First-principles data

At the r²SCAN+rVV10 level, NaNi2AlO6 (C2/m) shows a formation energy of -1.73 eV per atom.

According to r2SCAN meta-GGA, SrMg2Al2N4 (Cm) has a magnetic moment of 0.00 μB per atom.